Simulation summary

W₂MoGe₆ [C222] was studied in r2SCAN, where its compression modulus equals 184 GPa.
Ga₂Al₂As₃Sb [R3m] was studied in r2SCAN, where its compression modulus equals 67 GPa.
Within PET-MAD-S 1.6 (machine-learned potential), InGa₅AsP₅ [P3m1] is found to have a compression modulus of 73 GPa.
Ni3Ga [I4/mmm] was studied in PBEsol, where its compression modulus equals 207 GPa.